HSE06 predicts that triclinic AgFO in P-1 (remark: or more, without spin-orbit coupling) has a mh* in the heaviest direction (HSE06) of 50 m_0.
HSE06 predicts that trigonal Cd5STe4 in P3m1 (remark: or more) has a mh* in the heaviest direction (HSE06) of 50 m_0.